We ran rev-vdW-DF2 on the reaction AlH3(N(CH3)3)* → AlH3* + N(CH3)3* on Al-terminated Al3Ta(110) precovered with 17.9 Ta per nm² (slab area 1.4 × 10⁻¹⁴ cm² per cell) (remark: this method missed its lab check on clean surfaces' barriers; further bonds break past the saddle) and found that its energy of the transition state relative to the gas-phase reactant is -3.26 eV and its energy of the transition state less that on the clean surface, both relative to the gas is -2.24 eV. When Ni on Zr's site in monoclinic ZrO2 (P21/c) (net spin 2 μB at charge 0 and 1 μB at charge -1) is calculated with r²SCAN (remark: the same atoms are lower as another defect; the spin is unsure; such energies were too low in their lab check), the vertical emission energy if radiative (electron capture at charge 0) is 2.70 eV. When the reaction Si-H + HCl → Si-Cl + H2 of one molecule with one Si-H bond in a-Si:H with C_H = 10 at.% (simulation cell: H12Si108) (for a typical Si–H bond of 1.5 Å, d(Si–H) = 1.50 Å and d(Si–Si) = 2.33, 2.35, 2.48 Å at the attacked Si, departing H coordinated to 1 Si) is calculated with PBE0-D3(BJ) on r2SCAN+rVV10 geometries (remark: a learned potential made the glass), the calculated gap of the cell at Γ (before the molecule comes) is 2.23 eV, the calculated gap of the cell at Γ (with the molecule beside it, before it reacts) is 2.24 eV, the calculated gap of the cell at Γ (at the transition state) is 2.22 eV and the calculated gap of the cell at Γ (in the product) is 2.21 eV. When the reaction O-H* + Si2Cl6 → O-Si(SiCl3)Cl2* + HCl (first ligand exchange; SiCl3 = trichlorosilyl) on hydroxylated hexagonal La2O3(0001), with 10.0 OH per nm² (1.20 nm² cell) is calculated with r2SCAN+rVV10 (remark: not checked against measurements), the adsorption energy before reaction (negative if bound) is -2.65 eV, the reaction energy (from the separated reactants to the separated products) is -1.44 eV and the reaction energy (from the separated reactants to the separated products, at the best site found) is -2.13 eV. We ran r2SCAN molecular dynamics on the N knock-on in GaN (No. 186) (B4 (wurtzite) structure, knock-on atom with 4 bonds to Ga, 192-atom box at 0 K, knock-on direction [-1 0.57 0.43 0.55], 33° from aiming at a first neighbour, Ga atom at forward distance 1.6 Å and lateral offset 1.1 Å, one simulation with 17.2 eV initial kinetic energy) and found that its kinetic energy of the struck atom (at 2.92 fs) is 14.91 eV, its kinetic energy of the struck atom (at 3.66 fs) is 13.56 eV, its kinetic energy of the struck atom (at 5.16 fs) is 10.25 eV, its kinetic energy of the struck atom (at 7.64 fs) is 7.24 eV, its kinetic energy of the struck atom (at 11.81 fs) is 7.02 eV and its kinetic energy of the struck atom (at 17.48 fs) is 3.07 eV. We ran DD-PBE0 on HSE06 geometries on vanadium substituting for Ti in rutile O2Ti (No. 136) (charge 0, spin 1/2, about C2v symmetry, nucleus: O with 2 Ti at 1.90 to 1.98 Å and 1 V at 1.96 Å, 1.96 Å from the atom with the most spin, mean of 4 alike) (remark: its structure isn't quite that of the measured centre) and found that its isotropic ¹⁷O hyperfine coupling a is 3.48 MHz, its axial ¹⁷O hyperfine coupling b (A∥ = a + 2b) is -3.83 MHz, its quadrupole coupling eQVzz/h of ¹⁷O is -1.83 MHz and its net spin on the atom (in its Voronoi cell) is 0.013 electrons. We ran harmonic transition-state theory on r2SCAN+rVV10//rev-vdW-DF2 on the reaction RhCp(CO)2* → RhCp(CO)* + CO* on Rh(211) precovered with 11.2 H per nm² (slab area 1.78 × 10⁻¹⁴ cm² per cell) (remark: the same calculation in rev-vdW-DF2 missed its lab check on clean surfaces' barriers; the slab's lower magnetic state isn't used; may be too fast, as any rise to the separated fragments isn't counted) and found that its log10 of the reaction probability per collision from the gas (300 °C, if the layer doesn't block it) is 0.0. We ran optB86b-vdW on r2SCAN geometries on dissolved Ta in VN (P-6m2) (rich limits set by the pure elements or spontaneous vacancies, ignoring other compounds) (remark: not checked against measurements; this route is in doubt) and found that its equilibrium activation energy of diffusion as an interstitial, from its most stable site (V-rich) is 12.42 eV and its equilibrium activation energy of diffusion as an interstitial, from its most stable site (N-rich) is 15.15 eV.